Simulation summary

With r²SCAN+rVV10, we obtain for a freestanding (001)-oriented monoclinic ZrO2 (P21/c) thin film with a thickness of 6 cation layers (2×1 cell, bare, doped with 1 Ge for Zr per 54 Å² cell, dopants in the outermost cation layer) (remark: this method missed its lab check; the doped film is only metastable with the dopants in the middle) a segregation energy from the film's middle (negative if favorable) of -1.103 eV per Ge.